Calculated properties

* amorphous Ga-Zn-O with Ga:Zn = 1:1, O atom (neighbours Ga at 1.82 Å (which has 4 O), Ga at 1.93 Å (5 O), Zn at 2.01 Å (4 O); 1.91 Å from the defect) at an O vacancy (charge +2; the missing O was bonded to 2 Ga and 1 Zn; nearest metals Zn at 2.1 Å, Ga at 2.1 Å, Ga at 2.5 Å, Ga at 3.1 Å and Ga at 3.7 Å): HSE06 on r²SCAN geometries (remark: such values missed their lab check; a learned potential made the glass; includes a lasting rearrangement of the glass) ¹⁷O quadrupolar coupling constant C_Q 5.82 MHz, EFG tensor asymmetry 0.85
* amorphous Ga-Zn-O with Ga:Zn = 5:1, O atom (bonded to 3 Ga at 1.84 to 2.02 Å), defect-free, quenched sample 4: LAK on r²SCAN geometries (remark: such values missed their lab check; a learned potential made the glass) ¹⁷O quadrupolar coupling constant C_Q -4.57 MHz
* amorphous In-Zn-O with In:Zn = 1:5, O atom (of a hydroxyl; neighbours Zn at 1.97 Å (which has 4 O), Zn at 2.13 Å (4 O), In at 2.30 Å (5 O); H at 1.006 Å; 1.01 Å from the defect) at interstitial H (charge -1; as a hydroxyl; nearest metals Zn at 2.3 Å, Zn at 2.3 Å, Zn at 2.5 Å, Zn at 2.5 Å and In at 2.6 Å): r²SCAN (remark: such values missed their lab check; a learned potential made the glass; it may ionize in a larger cell; metals trap two of the electrons, and in HSE06 such forms are almost never as stable as charge +1) ¹⁷O quadrupolar coupling constant C_Q -3.47 MHz, EFG tensor asymmetry 0.34
* amorphous In-Ga-Zn oxide (In:Ga:Zn = 2:1:3), O atom (bonded to 2 In and 2 Zn; 3.15 Å from the defect) at an O vacancy (charge +2; the missing O was bonded to 1 Ga and 3 Zn; nearest metals Zn at 2.3 Å, Zn at 2.4 Å, Zn at 2.6 Å, Ga at 3.0 Å and Zn at 3.4 Å): HSE06 on r²SCAN geometries (remark: such values missed their lab check; a learned potential made the glass) ¹⁷O quadrupolar coupling constant C_Q 4.25 MHz
* glassy In₂O₃, O atom (bonded to 4 In; 2.96 Å from the defect) at interstitial H (charge +1; as a hydroxyl; nearest metals In at 2.6 Å, In at 2.6 Å, In at 2.6 Å, In at 2.7 Å and In at 2.8 Å): r²SCAN (remark: such values missed their lab check; a learned potential made the glass) ¹⁷O quadrupolar coupling constant C_Q 2.23 MHz, EFG tensor asymmetry 0.67
* amorphous phase of In-Ga-Zn-O with 3:2:1 cation stoichiometry, O atom (bonded to 2 Ga and 1 Zn; 3.69 Å from the defect) at an O vacancy holding one H (charge -1; as H on metal; the missing O was bonded to 1 In, 1 Ga and 2 Zn; nearest metals Ga at 1.8 Å, Zn at 2.1 Å, In at 2.4 Å, Zn at 2.7 Å and Ga at 3.2 Å): r²SCAN (remark: such values missed their lab check; a learned potential made the glass; it may ionize in a larger cell; metals trap two of the electrons, and in HSE06 such forms are almost never as stable as charge +1) ¹⁷O quadrupolar coupling constant C_Q 5.43 MHz, EFG tensor asymmetry 0.40
* amorphous In-Ga oxide (In:Ga = 1:2), O atom (neighbours Ga at 1.91 Å (which has 4 O), Ga at 1.92 Å (4 O), In at 2.26 Å (5 O); 1.64 Å from the defect) at an O vacancy (charge +2; the missing O was bonded to 3 Ga; nearest metals Ga at 1.9 Å, Ga at 2.1 Å, Ga at 2.4 Å, Ga at 3.1 Å and In at 3.3 Å): r²SCAN (remark: such values missed their lab check; a learned potential made the glass; the sign means little, as η is near 1) ¹⁷O quadrupolar coupling constant C_Q 4.70 MHz, EFG tensor asymmetry 0.93
* amorphous In-Zn-O with In:Zn = 2:1, O atom (bonded to 4 In; 3.27 Å from the defect) at an O vacancy holding one H (charge +1; as H on metal; the missing O was bonded to 2 In and 2 Zn; nearest metals Zn at 2.2 Å, Zn at 2.3 Å, In at 2.3 Å, In at 2.6 Å and In at 3.0 Å): r²SCAN (remark: such values missed their lab check; a learned potential made the glass) ¹⁷O quadrupolar coupling constant C_Q -1.56 MHz, EFG tensor asymmetry 0.51
* low-density a-InGaZnO₄ model with ρ = 5.24 g·cm⁻³, O atom (neighbours Ga at 1.86 Å (which has 3 O), Zn at 1.99 Å (4 O), In at 2.09 Å (5 O); 2.78 Å from the defect) at an O vacancy (charge 0; the missing O was bonded to 2 Ga and 1 Zn; nearest metals Ga at 1.3 Å, Ga at 1.5 Å, Zn at 3.1 Å, Ga at 3.9 Å and In at 3.9 Å): r²SCAN (remark: such values missed their lab check; a learned potential made the glass) ¹⁷O quadrupolar coupling constant C_Q 5.61 MHz, EFG tensor asymmetry 0.28
* amorphous Ga-Zn-O with Ga:Zn = 2:1, O atom (bonded to 2 Ga and 2 Zn; to 2 Ga and 1 Zn without the defect; 3.01 Å from the defect) at an O vacancy (charge 0; the missing O was bonded to 2 Ga and 1 Zn; nearest metals Ga at 1.6 Å, Zn at 1.8 Å, Ga at 2.3 Å, Ga at 2.5 Å and Zn at 3.4 Å): LAK on r²SCAN geometries (remark: such values missed their lab check; a learned potential made the glass) ¹⁷O quadrupolar coupling constant C_Q -2.50 MHz
* amorphous In-Ga-O with In:Ga = 1:1, O atom (bonded to 2 In and 1 Ga; 3.74 Å from the defect) at an O vacancy holding one H (charge -1; as H on metal; the missing O was bonded to 2 In and 1 Ga; nearest metals Ga at 1.5 Å, In at 1.8 Å, In at 2.3 Å, Ga at 3.0 Å and Ga at 3.3 Å): HSE06 on r²SCAN geometries (remark: such values missed their lab check; a learned potential made the glass; it may ionize in a larger cell; metals trap two of the electrons, and in HSE06 such forms are almost never as stable as charge +1) ¹⁷O quadrupolar coupling constant C_Q 6.15 MHz
* amorphous Ga-Zn-O with Ga:Zn = 1:2, O atom (bonded to 2 Ga and 1 Zn; 3.98 Å from the defect) at an O vacancy (charge +2; the missing O was bonded to 2 Ga and 1 Zn; nearest metals Zn at 2.8 Å, Ga at 2.9 Å, Ga at 3.0 Å, Zn at 3.0 Å and Ga at 3.3 Å): HSE06 on r²SCAN geometries (remark: such values missed their lab check; a learned potential made the glass; includes a lasting rearrangement of the glass) ¹⁷O quadrupolar coupling constant C_Q 5.82 MHz
* amorphous In-Zn-O with In:Zn = 1:2, O atom (bonded to 2 In and 2 Zn; 3.78 Å from the defect) at interstitial H (charge -1; as a hydroxyl; nearest metals Zn at 2.2 Å, In at 2.5 Å, Zn at 2.5 Å, Zn at 2.6 Å and Zn at 2.7 Å): LAK on r²SCAN geometries (remark: such values missed their lab check; a learned potential made the glass; it may ionize in a larger cell; metals trap two of the electrons, and in HSE06 such forms are almost never as stable as charge +1; includes a lasting rearrangement of the glass; the sign means little, as η is near 1) ¹⁷O quadrupolar coupling constant C_Q 2.13 MHz
* amorphous In-Zn-O with In:Zn = 5:1, O atom (bonded to 3 In; 2.92 Å from the defect) at an O vacancy (charge +2; the missing O was bonded to 2 In and 2 Zn; nearest metals Zn at 2.3 Å, In at 2.4 Å, In at 2.4 Å, Zn at 2.7 Å and In at 3.8 Å): HSE06 on r²SCAN geometries (remark: such values missed their lab check; a learned potential made the glass; the sign means little, as η is near 1) ¹⁷O quadrupolar coupling constant C_Q -4.94 MHz
* amorphous phase of In-Ga-Zn-O with 1:2:1 cation stoichiometry, O atom (bonded to 2 In and 2 Ga at 1.94 to 2.44 Å), defect-free, quenched sample 8: LAK on r²SCAN geometries (remark: such values missed their lab check; a learned potential made the glass) ¹⁷O quadrupolar coupling constant C_Q 4.98 MHz
* amorphous phase of In-Ga-Zn-O with 3:1:2 cation stoichiometry, O atom (bonded to 1 In and 3 Zn; 2.84 Å from the defect) at interstitial H (charge -1; as a hydroxyl; nearest metals In at 2.5 Å, In at 2.6 Å, Zn at 2.6 Å, Zn at 2.7 Å and Zn at 2.7 Å): r²SCAN (remark: such values missed their lab check; a learned potential made the glass; metals trap two of the electrons, and in HSE06 such forms are almost never as stable as charge +1; includes a lasting rearrangement of the glass) ¹⁷O quadrupolar coupling constant C_Q -2.40 MHz, EFG tensor asymmetry 0.20
* amorphous In-Ga-Zn oxide (In:Ga:Zn = 1:3:6), O atom (bonded to 2 Ga and 1 Zn; 3.83 Å from the defect) at interstitial H (charge -1; as H on metal; nearest metals Zn at 1.6 Å, Zn at 1.8 Å, Zn at 2.6 Å, Ga at 2.9 Å and Ga at 3.4 Å): HSE06 on r²SCAN geometries (remark: such values missed their lab check; a learned potential made the glass; usually not the lowest form at this charge; includes a lasting rearrangement of the glass) ¹⁷O quadrupolar coupling constant C_Q 6.16 MHz
* amorphous In-Ga oxide (In:Ga = 3:1), O atom (bonded to 2 In and 1 Ga; 3.16 Å from the defect) at an O vacancy holding two H (charge +2; as one H on metal and a hydroxyl; the missing O was bonded to 2 In and 2 Ga; nearest metals Ga at 1.8 Å, In at 2.4 Å, Ga at 2.4 Å, In at 2.4 Å and Ga at 3.4 Å): r²SCAN (remark: such values missed their lab check; a learned potential made the glass) ¹⁷O quadrupolar coupling constant C_Q 6.62 MHz, EFG tensor asymmetry 0.46
* amorphous In-Ga-O with In:Ga = 2:1, O atom (bonded to 1 In and 3 Ga at 1.87 to 2.44 Å), defect-free, quenched sample 7: r²SCAN with semicore states (remark: such values missed their lab check; a learned potential made the glass) ¹⁷O quadrupolar coupling constant C_Q 2.39 MHz
* amorphous In-Ga-Zn oxide (In:Ga:Zn = 4:1:1), O atom (bonded to 2 In, 1 Ga and 1 Zn; 2.82 Å from the defect) at interstitial H (charge -1; as a hydroxyl; nearest metals In at 2.6 Å, In at 2.7 Å, In at 2.8 Å, Zn at 3.2 Å and In at 3.2 Å): r²SCAN (remark: such values missed their lab check; a learned potential made the glass; it may ionize in a larger cell; metals trap two of the electrons, and in HSE06 such forms are almost never as stable as charge +1) ¹⁷O quadrupolar coupling constant C_Q 2.63 MHz, EFG tensor asymmetry 0.62
* amorphous phase of In-Ga-Zn-O with 2:1:1 cation stoichiometry, O atom (bonded to 1 In, 1 Ga and 1 Zn; 2.80 Å from the defect) at an O vacancy holding one H (charge +1; as H on metal; the missing O was bonded to 1 In and 2 Ga; nearest metals Ga at 1.7 Å, Ga at 2.2 Å, In at 2.3 Å, In at 3.0 Å and Zn at 3.4 Å): HSE06 on r²SCAN geometries (remark: such values missed their lab check; a learned potential made the glass) ¹⁷O quadrupolar coupling constant C_Q 4.81 MHz
* amorphous phase of In-Ga-Zn-O with 1:4:1 cation stoichiometry, O atom (bonded to 3 Ga and 1 Zn; 2.60 Å from the defect) at interstitial H (charge -1; as H on metal; nearest metals Ga at 1.6 Å, Zn at 1.8 Å, Ga at 2.8 Å, Ga at 2.9 Å and In at 3.1 Å): LAK on r²SCAN geometries (remark: such values missed their lab check; a learned potential made the glass; usually not the lowest form at this charge; includes a lasting rearrangement of the glass) ¹⁷O quadrupolar coupling constant C_Q -2.28 MHz
* amorphous phase of In-Ga-Zn-O with 5:1:6 cation stoichiometry, O atom (of a hydroxyl; neighbours Zn at 2.04 Å (which has 4 O), Zn at 2.22 Å (5 O), In at 2.52 Å (6 O); H at 0.970 Å; 0.97 Å from the defect) at interstitial H (charge +1; as a hydroxyl; nearest metals Zn at 2.4 Å, Ga at 2.6 Å, Zn at 2.6 Å, Zn at 2.7 Å and In at 2.8 Å): r²SCAN (remark: such values missed their lab check; a learned potential made the glass) ¹⁷O quadrupolar coupling constant C_Q -6.29 MHz, EFG tensor asymmetry 0.41
* amorphous In-Ga-O with In:Ga = 1:5, O atom (bonded to 2 In and 2 Ga; 2.98 Å from the defect) at an O vacancy holding two H (charge +2; as one H on metal and a hydroxyl; the missing O was bonded to 1 In and 2 Ga; nearest metals Ga at 1.8 Å, Ga at 1.9 Å, In at 2.3 Å, Ga at 3.1 Å and Ga at 3.3 Å): LAK on r²SCAN geometries (remark: such values missed their lab check; a learned potential made the glass; the sign means little, as η is near 1) ¹⁷O quadrupolar coupling constant C_Q -1.80 MHz
* glassy Ga₂O₃, O atom (bonded to 3 Ga; 3.90 Å from the defect) at interstitial H (charge -1; as H on metal; nearest metals Ga at 1.6 Å, Ga at 2.5 Å, Ga at 3.0 Å, Ga at 3.2 Å and Ga at 3.3 Å): r²SCAN (remark: such values missed their lab check; a learned potential made the glass; usually not the lowest form at this charge; includes a lasting rearrangement of the glass) ¹⁷O quadrupolar coupling constant C_Q 6.34 MHz, EFG tensor asymmetry 0.43
* amorphous Ga-Zn-O with Ga:Zn = 1:5, O atom (bonded to 1 Ga and 3 Zn; 3.04 Å from the defect) at interstitial H (charge -1; as a hydroxyl; nearest metals Ga at 2.2 Å, Ga at 2.5 Å, Zn at 2.6 Å, Zn at 2.6 Å and Zn at 2.9 Å): r²SCAN (remark: such values missed their lab check; a learned potential made the glass; it may ionize in a larger cell; metals trap two of the electrons, and in HSE06 such forms are almost never as stable as charge +1) ¹⁷O quadrupolar coupling constant C_Q 3.21 MHz, EFG tensor asymmetry 0.61
* amorphous phase of In-Ga-Zn-O with 3:1:1 cation stoichiometry, O atom (bonded to 3 In and 1 Ga; 3.64 Å from the defect) at an O vacancy holding two H (charge 0; as two H on metals; the missing O was bonded to 4 In; nearest metals In at 2.1 Å, In at 2.2 Å, In at 2.4 Å, In at 2.6 Å and In at 3.8 Å): r²SCAN (remark: such values missed their lab check; a learned potential made the glass; the structure isn't a minimum in HSE06) ¹⁷O quadrupolar coupling constant C_Q 2.11 MHz, EFG tensor asymmetry 0.78
* amorphous In-Zn oxide (In:Zn = 1:3), O atom (of a hydroxyl; neighbours Zn at 2.07 Å (which has 4 O), In at 2.22 Å (6 O), In at 2.35 Å (6 O); H at 0.974 Å; 0.97 Å from the defect) at interstitial H (charge +1; as a hydroxyl; nearest metals Zn at 2.4 Å, In at 2.5 Å, Zn at 2.5 Å, In at 2.6 Å and Zn at 3.0 Å): r²SCAN (remark: such values missed their lab check; a learned potential made the glass) ¹⁷O quadrupolar coupling constant C_Q -5.60 MHz, EFG tensor asymmetry 0.43
* amorphous In-Ga-Zn oxide (In:Ga:Zn = 1:1:2), O atom (bonded to 2 In, 1 Ga and 1 Zn; 3.75 Å from the defect) at interstitial H (charge -1; as a hydroxyl; nearest metals Zn at 2.4 Å, Zn at 2.4 Å, Zn at 2.5 Å, Zn at 2.8 Å and In at 2.9 Å): r²SCAN (remark: such values missed their lab check; a learned potential made the glass; it may ionize in a larger cell; metals trap two of the electrons, and in HSE06 such forms are almost never as stable as charge +1; includes a lasting rearrangement of the glass) ¹⁷O quadrupolar coupling constant C_Q 2.87 MHz, EFG tensor asymmetry 0.61